Simulation summary

At the rev-vdW-DF2 level, Mo(N(CH3)2)4 adsorbed on Mo(321) precovered with 3.0 N(CH3)2 per nm² (1.67 nm² cell) shows a d_min(Mo_ads-Mo_surf) of 2.55 Å, a minimum adsorbate–surface N–Mo distance of 2.14 Å, a minimum adsorbate–surface H–Mo distance of 2.15 Å, a maximum Mo-N bond length within the adsorbate of 2.23 Å, a maximum C-N bond length within the adsorbate of 1.48 Å and an intramolecular Mo–C bond length of the adsorbed species of 2.48 Å.